DFT results

1. a-SiCN:H (39 at.% H, Si36N22C28H54), one Ne atom: transition-state theory on rev-vdW-DF2 on r²SCAN+rVV10 geometries (remark: not checked against measurements; the glass is a bond-switching model; uncertain by an order of magnitude or more; a real film may be far more permeable) log10 P (P in mol m⁻¹ s⁻¹ Pa⁻¹, dilute gas, 25 °C, median of 5 cells) -17.3, log10 P (P in mol m⁻¹ s⁻¹ Pa⁻¹, dilute gas, 200 °C, median of 5 cells) -15.9, log10 P (P in mol m⁻¹ s⁻¹ Pa⁻¹, dilute gas, 400 °C, median of 5 cells) -15.2